First-principles data

* Bi7Br3 [#12]: revPBE density of states at the Fermi level 0.494 states/eV per atom